First-principles data

crystal; symmetry; case; method; remark; result
wurtzite GaN; P6_3mc, #186; complex formed by a Ge dopant on a Ga site and interstitial N, charge +1, spin 1/2, about C1 symmetry, nucleus: Ga with 4 N at 1.90 to 1.93 Å, 1.9 Å from the atom with the most spin; r2SCAN on HSE06 geometries; "the isotropic part lacks core polarization; in a test radical the isotropic part was over 25% off the all-electron value"; "isotropic hyperfine parameter a(⁶⁹Ga) 5.56 MHz; ⁶⁹Ga anisotropic hyperfine parameter b (A∥ = a + 2b) 8.96 MHz"
diffusion of Mg along the Cu(111)–α-quartz SiO2(0001) coincidence boundary, SiO2 being O-terminated; -; 4:1 supercell match, relative rotation 0°, with the strain (2.8% and 2.8%) applied to SiO2; RPBE; "the same calculation in r2SCAN missed its lab check; an idealized interface"; "relative energy of the substitutional Mg–vacancy pair on Cu sites, referenced to the most stable Mg state there 0.00 eV; ΔE_int for Mg (interstitial or interstitialcy, relative to the most stable Mg state there) 0.46 eV"
reactant complex of the gas-phase abstraction Rh(EtCp)(chd) + CH3 → Rh(cyclo[CH2CHCHCHCHCH])(EtCp) + CH4; -; "doublet; chd: 1,3-cyclohexadiene"; ωB97X-D3(BJ); -; "S − S(separated reactants) at 298 K and 1 bar -92.7 J/(mol K); q_Hirshfeld (first reactant fragment) 0.00 e; net spin population on the first reactant fragment 0.02"
clean hexagonal La2O3(0001); -; "surface O atom (bonded to 3 La, and to C of the adsorbate; 0.5 Å above the adsorbate-free surface's top heavy atom) beside intact adsorbed acetic acid, adsorbate coverage of 0.83 per nm²"; PBEsol ΔSCF on r2SCAN+rVV10 geometries; "its lab check passed, but had no case like this; at best metastable, as a reacted form is lower; a little less sure, as it converged slowly"; O 1s core-level binding energy (CLBE, from the surface's pre-adsorption vacuum level, aligned to one measured peak) 535.36 eV